DFT results

1. NbBr4 [C2/m]: optB88-vdW//rev-vdW-DF2 (remark: not checked against measurements) enthalpy of formation at 298 K from solid Nb and Br2 gas at 1 bar (harmonic approximation) -1.228 eV/atom
2. TiF2 (titanium difluoride) [Fm-3m, No. 225]: r2SCAN+rVV10//rev-vdW-DF2 (remark: not checked against measurements; open d shells are described poorly without a U) enthalpy of formation at 298 K from solid Ti and F2 gas at 1 bar (harmonic approximation) -3.261 eV/atom
3. Co2Al9 intermetallic [P21/c, No. 14]: r2SCAN+rVV10//rev-vdW-DF2 Δ_fH at T = 298 K within the harmonic approximation -0.281 eV/atom
4. molybdenum phosphide (Mo4P3) [Pnma, No. 62]: r2SCAN+rVV10//rev-vdW-DF2 (remark: not checked against measurements) heat of formation at 298 K from solid molybdenum and black phosphorus, with harmonic phonons -0.601 eV/atom
5. hafnium phosphide (Hf2P) [Pnnm, No. 58]: r2SCAN+rVV10//rev-vdW-DF2 (remark: not checked against measurements) heat of formation at 298 K from solid hafnium and black phosphorus, with harmonic phonons -1.120 eV/atom